{"compound": "TiSiC2", "space_group": "P63mc, hexagonal", "system": "under biaxial strain of -1% in the (0001) plane", "method": "r2SCAN", "theoretical electronic band gap [eV]": 1.19}
{"compound": "AgGaSSe", "system": "sheet", "method": "BLYP", "DOS within ~0.2 eV of EF [states/eV per atom]": 0.759}
{"compound": "CdHgS2", "space_group": "P3m1, trigonal", "system": "P3m1 chemical order, 17% hetero-pairs", "method": "HSE06", "remark": "doubtful: it includes the strain energy of another functional's geometry", "energy measured from that of the P3m1 ordering with an unlike-pair fraction of 33% [meV atom⁻¹]": -0.513}
{"compound": "ScAl3N4", "space_group": "Pm-3m, cubic", "system": "at 4 GPa", "method": "GW (G0W0 from PBE)", "theoretical minimum direct energy gap [eV]": 3.554}